As4Se3S3, sheet, +1% uniaxial strain along a shortest lattice vector by DFT (PBE) -> computed band gap Eg 1.98 eV
GeSi2C2Sn in P3m1 by DFT-LDA -> density of states N(E) averaged over approximately EF ± 0.2 eV 0.132 states/eV per atom
CuTlO2 in P4/mmm, optimized at 12 GPa from an initial P4mm cell by SevenNet-0 (machine-learned potential) -> relative enthalpy ΔH vs. the P4/mmm polymorph 0.000 meV per atom
Cs2ClBr in C2/m, +1.6% biaxial strain in the (001) plane by PET-OMat-S (machine-learned potential) -> volume 48.3 Å3/atom
InGa2AlSe6 in R3 by PET-MAD-S 1.6 (machine-learned potential) -> volume 22.3 Å3/atom
cadmium(II) selenide (CdSe), nanosheet by HSEsol -> computed band gap Eg 2.11 eV
Al8Te3Se3S2 in P3m1 by MACE-MPA-0+D3(BJ) (machine-learned potential) -> formation enthalpy -0.54 eV atom⁻¹
ScSn2TaO6 in Pmm2 by MACE-MPA-0 (machine-learned potential) -> volume 14.6 Å3/atom
Li2AuP in P63/mmc, -1.2% biaxial strain in the (0001) plane by MACE-MPA-0 (machine-learned potential) (remark: without LO-TO splitting) -> highest optical phonon frequency at Γ 383 cm^-1
Zn2SSe in Cm by DFT (PBE) (remark: doubtful: it includes the strain energy of another functional's geometry) -> formation enthalpy -0.75 eV atom⁻¹
SnGeSi4N8 in Pm, -1.2% [100] uniaxial strain by DFT (PBE) -> volume 11.8 Å3/atom
RbZrBr3 in P6_3/mmc by DFT (PBEsol) -> volume 30.2 Å3/atom